SevenNet-0 (machine-learned potential) gives AlI3O9 (P6_3, No. 173) a formation enthalpy of -0.9 eV atom⁻¹.
DFT-PBE predicts that Mn2PtZn (P4mm, No. 99) (remark: not the ground state) has a formation enthalpy of -0.1 eV atom⁻¹.
revTPSS gives Hf2CO (R-3m, No. 166) (remark: doubtful: it includes the strain energy of another functional's geometry) a formation enthalpy of -1.9 eV atom⁻¹.
rev-vdW-DF2 predicts that ScBN2 (C2/m, No. 12) has a formation enthalpy of -1.3 eV atom⁻¹.
PBE+D3(BJ) gives NbMoS4 (P2/m) a formation enthalpy of -0.9 eV atom⁻¹.
SevenNet-0 (machine-learned potential) predicts that Pb3GeSe4 (P4/mmm) has a formation enthalpy of -0.5 eV atom⁻¹.
DFT-PBEsol predicts that AgCu7O4 (R-3m, No. 166) (remark: doubtful: it includes the strain energy of another functional's geometry) has a formation enthalpy of -0.4 eV atom⁻¹.
rev-vdW-DF2 predicts that lithium indate (LiInO2) (P4/mmm, No. 123) has a formation enthalpy of -1.5 eV atom⁻¹.